DFT results

Formula	Space group	Case	Method	Remark	Result
MgO	-	Os incorporated on the Mg sublattice (Os_Mg), lowest-energy structure taken separately for each charge	r2SCAN	the supercell may bias an open shell's anisotropy; not checked against measurements	lowest principal value of the elastic dipole (positive if it expands the crystal) (charge +2, Fermi level at the valence band top) 5.1 eV; middle principal value of the elastic dipole (positive if it expands the crystal) (charge +2, Fermi level at the valence band top) 6.2 eV; highest principal value of the elastic dipole (positive if it expands the crystal) (charge +2, Fermi level at the valence band top) 6.2 eV
monoclinic ZrO2	No. 14	interstitial Cu atom (Cu_i), in the energetically most favorable arrangement on its migration route	HSE06	not checked against measurements	lowest principal value of the elastic dipole (positive if it expands the crystal) (charge +1, Fermi level at the valence band top) 3.9 eV; middle principal value of the elastic dipole (positive if it expands the crystal) (charge +1, Fermi level at the valence band top) 8.1 eV; highest principal value of the elastic dipole (positive if it expands the crystal) (charge +1, Fermi level at the valence band top) 12.7 eV
bixbyite In2O3	-	interstitial Ge atom (Ge_i), in the energetically most favorable arrangement on its migration route	HSE06	a rival form or path lies close; not checked against measurements	lowest principal value of the elastic dipole (positive if it expands the crystal) (charge +2, Fermi level at the valence band top) 14.1 eV; middle principal value of the elastic dipole (positive if it expands the crystal) (charge +2, Fermi level at the valence band top) 14.1 eV; highest principal value of the elastic dipole (positive if it expands the crystal) (charge +2, Fermi level at the valence band top) 25.8 eV
monoclinic HfO2	P21/c	interstitial Hf, in its lowest form at each charge	DD-r²SCAN	the supercell may bias an open shell's anisotropy; not checked against measurements	lowest principal value of the elastic dipole (positive if it expands the crystal) (charge +3, Fermi level at the valence band top) 14.3 eV; middle principal value of the elastic dipole (positive if it expands the crystal) (charge +3, Fermi level at the valence band top) 26.4 eV; highest principal value of the elastic dipole (positive if it expands the crystal) (charge +3, Fermi level at the valence band top) 30.6 eV
cubic Y2O3	Ia-3	vacancy of O, in its lowest form at each charge	DD-r²SCAN	the supercell may bias an open shell's anisotropy; not checked against measurements	lowest principal value of the elastic dipole (positive if it expands the crystal) (charge +1, Fermi level at the valence band top) -0.3 eV; middle principal value of the elastic dipole (positive if it expands the crystal) (charge +1, Fermi level at the valence band top) 1.1 eV; highest principal value of the elastic dipole (positive if it expands the crystal) (charge +1, Fermi level at the valence band top) 1.8 eV
4H-SiC	-	N–O defect pair (N_C–O_i), lowest-energy structure taken separately for each charge	r2SCAN	not checked against measurements	lowest principal value of the elastic dipole (positive if it expands the crystal) (charge -1, Fermi level at the valence band top) 9.3 eV; middle principal value of the elastic dipole (positive if it expands the crystal) (charge -1, Fermi level at the valence band top) 10.0 eV; highest principal value of the elastic dipole (positive if it expands the crystal) (charge -1, Fermi level at the valence band top) 12.2 eV
theta-Al2O3	C2/m	F on O's site next to a vacancy of O, in its lowest form at each charge	HSE06	the supercell may bias an open shell's anisotropy; not checked against measurements	lowest principal value of the elastic dipole (positive if it expands the crystal) (charge 0) -4.9 eV; middle principal value of the elastic dipole (positive if it expands the crystal) (charge 0) 3.4 eV; highest principal value of the elastic dipole (positive if it expands the crystal) (charge 0) 6.5 eV
diamond cubic Si	Fd-3m	B on Si's site next to interstitial Li, in its lowest form at each charge	r2SCAN	-	lowest principal value of the elastic dipole (positive if it expands the crystal) (charge 0) -8.2 eV; middle principal value of the elastic dipole (positive if it expands the crystal) (charge 0) -6.1 eV; highest principal value of the elastic dipole (positive if it expands the crystal) (charge 0) -6.1 eV
beta-Si3N4	-	Si–H defect pair (Si_N–H_i), lowest-energy structure taken separately for each charge	DD-r²SCAN	not checked against measurements	lowest principal value of the elastic dipole (positive if it expands the crystal) (charge 0) 13.1 eV; middle principal value of the elastic dipole (positive if it expands the crystal) (charge 0) 29.1 eV; highest principal value of the elastic dipole (positive if it expands the crystal) (charge 0) 34.8 eV
hcp Ru	P63/mmc	Mn on Ru's site	RPBE	the same calculation in PBEsol missed its lab check	lowest principal value of the elastic dipole (positive if it expands the crystal) -2.9 eV; middle principal value of the elastic dipole (positive if it expands the crystal) -2.9 eV; highest principal value of the elastic dipole (positive if it expands the crystal) -2.6 eV
wurtzite GaN	P63mc	Zr on Ga's site, in its lowest form at each charge	r2SCAN	not checked against measurements	lowest principal value of the elastic dipole (positive if it expands the crystal) (charge +1, Fermi level at the valence band top) 5.6 eV; middle principal value of the elastic dipole (positive if it expands the crystal) (charge +1, Fermi level at the valence band top) 12.1 eV; highest principal value of the elastic dipole (positive if it expands the crystal) (charge +1, Fermi level at the valence band top) 12.1 eV
AlN	-	Li incorporated on the Al sublattice (Li_Al), lowest-energy structure taken separately for each charge	r2SCAN	not checked against measurements	lowest principal value of the elastic dipole (positive if it expands the crystal) (charge -2, Fermi level at the valence band top) -8.5 eV; middle principal value of the elastic dipole (positive if it expands the crystal) (charge -2, Fermi level at the valence band top) 13.0 eV; highest principal value of the elastic dipole (positive if it expands the crystal) (charge -2, Fermi level at the valence band top) 13.0 eV
C54 TiSi2	Fddd	interstitial C, in the lowest form on its migration path	PBEsol	a rival form or path lies close; not checked against measurements	lowest principal value of the elastic dipole (positive if it expands the crystal) -2.5 eV; middle principal value of the elastic dipole (positive if it expands the crystal) -1.8 eV; highest principal value of the elastic dipole (positive if it expands the crystal) 13.9 eV
Ge	-	interstitial C atom (C_i), in the energetically most favorable arrangement on its migration route	PBEsol	the same calculation in r2SCAN missed its lab check	lowest principal value of the elastic dipole (positive if it expands the crystal) (charge 0) -3.4 eV; middle principal value of the elastic dipole (positive if it expands the crystal) (charge 0) 7.4 eV; highest principal value of the elastic dipole (positive if it expands the crystal) (charge 0) 13.7 eV
diamond (C)	-	substitutional Nb dopant (Nb_C), lowest-energy structure taken separately for each charge	HSE06	-	lowest principal value of the elastic dipole (positive if it expands the crystal) (charge 0) 40.8 eV; middle principal value of the elastic dipole (positive if it expands the crystal) (charge 0) 40.8 eV; highest principal value of the elastic dipole (positive if it expands the crystal) (charge 0) 50.9 eV
alpha-quartz SiO2	-	Sc incorporated on the Si sublattice (Sc_Si), lowest-energy structure taken separately for each charge	HSE06	the supercell may bias an open shell's anisotropy; not checked against measurements	lowest principal value of the elastic dipole (positive if it expands the crystal) (charge 0) 1.1 eV; middle principal value of the elastic dipole (positive if it expands the crystal) (charge 0) 2.7 eV; highest principal value of the elastic dipole (positive if it expands the crystal) (charge 0) 9.8 eV